{"formula": "intermetallic Sc2ZrCo3", "sg": "P4/mmm, tetragonal", "case": "(110)-oriented surface, 8.8 Å film", "xc": "DFT-r2SCAN", "calculated energy gap [eV]": 0.00}
{"formula": "Mg2CuInS4", "sg": "I-42m", "xc": "r2SCAN+D4", "calculated energy gap [eV]": 1.56}
{"formula": "lead selenide (PbSe)", "sg": "P63/mmc, hexagonal", "case": "(10-10)-oriented surface, 14.6 Å film", "xc": "DFT-PBEsol", "remark": "doubtful: the gap is so narrow that the bands may be crossed or inverted", "calculated energy gap [eV]": 0.03, "observed": "bulk PbSe (Fm-3m): band gap 0.27 eV (approximate)"}
{"formula": "intermetallic La5ScZn4", "case": "(110) film, about 8 Å thick, with Cu for the outermost Zn", "xc": "DFT-HSE06", "calculated energy gap [eV]": 0.00}
{"formula": "AgBC4PN3", "sg": "R3m, rhombohedral", "xc": "DFT-r2SCAN", "calculated energy gap [eV]": 4.00}
{"formula": "Ti3VCN3", "sg": "R3m, rhombohedral", "case": "(11-20)-oriented surface, 4.4 Å film", "xc": "DFT-PBEsol", "calculated energy gap [eV]": 0.00}
{"formula": "thallium chloride (TlCl)", "sg": "Fm-3m, cubic", "xc": "DFT-HSE06", "calculated energy gap [eV]": 3.33, "observed": "TlCl (CsCl structure, Pm-3m): band gap 3.25 eV (4.2 K, indirect, X6+ to R6-)"}
{"formula": "In3GaPSb3", "sg": "R3m, rhombohedral", "case": "(11-20)-oriented surface, 8.8 Å film", "xc": "DFT-HSE06", "calculated energy gap [eV]": 1.43}